intermetallic FrK₂Ga₉ (space group I4̄m2) | r²SCAN | electron effective mass mn* (density of states) 0.76 m0 | effective density of states in the conduction band at 300 K 1.7e+19 cm^-3 | energy separation to the next conduction band 0.61 eV | mh* 0.26 m0 | hole DOS mass mdh 2.5 m0 | Nv at 300 K 1e+20 cm^-3
Sr₂AlGeAs (space group P2₁/m) | r2SCAN+rVV10 | electron effective mass mn* (density of states) 1.6 m0 | effective density of states in the conduction band at 300 K 5.1e+19 cm^-3 | energy separation to the next conduction band 0.00 eV | mh* 0.25 m0 | hole DOS mass mdh 0.46 m0 | Nv at 300 K 7.9e+18 cm^-3
RbAuBr₂Cl (space group C2/m) | r2SCAN+rVV10 | electron effective mass mn* (density of states) 0.90 m0 | effective density of states in the conduction band at 300 K 2.1e+19 cm^-3 | energy separation to the next conduction band 3.21 eV | mh* 0.27 m0 | hole DOS mass mdh 0.69 m0 | Nv at 300 K 1.4e+19 cm^-3
TaSb₃O₈ (space group Pc) | r²SCAN | electron effective mass mn* (density of states) 0.63 m0 | effective density of states in the conduction band at 300 K 1.3e+19 cm^-3 | energy separation to the next conduction band 0.47 eV | mh* 3.9 m0 | hole DOS mass mdh 6.1 m0 | Nv at 300 K 3.7e+20 cm^-3
Fr₃Mn₂Cl₇ (francium manganese chloride) (space group I4/mmm) | r2SCAN+U+rVV10 | electron effective mass mn* (density of states) 0.43 m0 | effective density of states in the conduction band at 300 K 7e+18 cm^-3 | separation between the lowest conduction band and the next one of the same spin 0.10 eV | mh* 6.9 m0 | hole DOS mass mdh 9.0 m0 | Nv at 300 K 6.8e+20 cm^-3
SrGeSe2 (space group C2/c) | r2SCAN+rVV10 | electron effective mass mn* (density of states) 0.91 m0 | effective density of states in the conduction band at 300 K 2.2e+19 cm^-3 | energy separation to the next conduction band 0.00 eV | mh* 0.91 m0 | hole DOS mass mdh 1.3 m0 | Nv at 300 K 3.7e+19 cm^-3
Na2PaS3 (space group C2/m) | r²SCAN | electron effective mass mn* (density of states) 14 m0 | effective density of states in the conduction band at 300 K 1.3e+21 cm^-3 | separation between the lowest conduction band and the next one of the same spin 0.01 eV | hole DOS mass mdh 30 m0 | Nv at 300 K 4.1e+21 cm^-3 | spacing between the uppermost valence band and the next one of like spin 2.36 eV
CsSnAs (cesium tin arsenide) (space group C2/m) | r2SCAN+rVV10 | electron effective mass mn* (density of states) 0.24 m0 | effective density of states in the conduction band at 300 K 2.9e+18 cm^-3 | energy separation to the next conduction band 0.99 eV | mh* 0.064 m0 | hole DOS mass mdh 0.18 m0 | Nv at 300 K 1.8e+18 cm^-3